Calculated properties

At the PBEsol level, Zn2Cu2Ca (I4/mmm) (remark: without LO-TO splitting) shows a highest optical phonon frequency at Γ of 226 cm⁻¹.
According to SCAN, NbTlBa2O6 (Fm-3m) has an electron effective mass m* of 0.32 mₑ.
At the PBEsol+U level, KNa4CuO2Se (P4/mmm) shows a computed lowest direct bandgap of 1.946 eV.
At the PBEsol level, lanthanum lutetium oxide (LaLuO3) (R-3) shows a lowest zone-center optical phonon frequency (negative if imaginary) of 110.3 cm⁻¹, a Tr(κL)/3 at 300 K of 5.884 W m-1 K-1, a lattice thermal conductivity perpendicular to the c axis at 300 K of 6.240 W m-1 K-1, a c-axis component of the lattice thermal conductivity tensor at 300 K of 5.173 W m-1 K-1 and a direction-averaged lattice contribution to the thermal conductivity at 300 K with every element isotopically pure of 5.885 W m-1 K-1.
At the HSE06 level, NbSrO3 (P4/mbm) shows a DOS within ~0.2 eV of EF of 0.213 states/eV per atom.
According to PBEsol, NiCuBa2Ge6 (Amm2) (remark: without LO-TO splitting) has a highest optical phonon frequency at Γ of 219 cm⁻¹.
According to PBEsol, CaBa3Te4 (Cmmm) (-2% (001) biaxial strain) has a cell volume per atom of 38.2 Å³/atom.
At the HSE06 level, Ti2S3Se (Pm) (remark: doubtful: it includes the strain energy of another functional's geometry) shows an E_f of -1.42 eV/atom.
According to LDA, CdPb2As2 (R-3m) (on the lattice of CdSn2As2) has a DOS within ~0.2 eV of EF of 0.248 states/eV per atom.
At the LDA level, Sr2TeBr2 (R-3m) (uniaxial [0001] strain of +2.25%, laterally clamped) shows an E_strained − E_unstrained of 0.900 meV atom⁻¹ and a longitudinal stress in uniaxial tension (+) or compression (−) of 0.418 GPa.
At the LDA level, GeBiTe2Se (C2) shows a lowest zone-center optical phonon frequency (negative if imaginary) of 21.41 cm⁻¹.
According to MACE-MPA-0 (machine-learned potential), Si4GePt3 (R3) has an E_f of -0.22 eV/atom.
Measurements on SiS2 (Ibam) find a formation enthalpy of -0.8658 eV/atom (298 K). At the r2SCAN+SOC level, SiS2 (I4/mcm) shows an E_f of 0.30 eV/atom.
At the PET-OMat-S (machine-learned potential) level, Ni2Ge (P63/mmc) (remark: without LO-TO splitting) shows a highest optical phonon frequency at Γ of 292 cm⁻¹.
According to PET-MAD-S 1.6 (machine-learned potential), Pb2CuAs3 (Cc) ((010)-plane biaxial strain: +3%, cell clamped out of plane) (remark: without LO-TO splitting) has a highest optical phonon frequency at Γ of 211 cm⁻¹.
According to PET-MAD-S 1.6+D3(BJ) (machine-learned potential), MgBe2F6 (P-31m) has a lowest zone-center optical phonon frequency (negative if imaginary) of 172.9 cm⁻¹.